DFT results

## orthorhombic HfTa₂Rh₃Zn₆ (space group Cmm2)
TM results
remark: doubtful: it includes the strain energy of another functional's geometry
energy of formation: -0.31 eV per atom

## orthorhombic ordered Sc₃Te₀.₅Se₀.₅ (space group Amm2)
AM05 results
remark: doubtful: it includes the strain energy of another functional's geometry
energy of formation: -0.73 eV per atom

## cubic Cs₂NaCrF₆ (space group Fm3̄m), (110) facet, 12.2 Å thin film
PET-OMat-S (machine-learned potential) results
surface energy: 0.33 J/m²

## monoclinic CaRuZn (space group C2/m), Mg_Ca defect, on 1 of 12 sublattice sites
PBEsol results
density of states within about 0.4 eV of the Fermi level: 0.604 states/eV per atom